| Crystal | Space group | System | Theory | Remark | Defect–fault interaction energy at the energetically preferred fault site, negative if attractive [eV] |
|---|---|---|---|---|---|
| hexagonal Hf | P63/mmc | N interstitial at the (0001) I2 stacking fault | r2SCAN | not checked against measurements | -0.005 |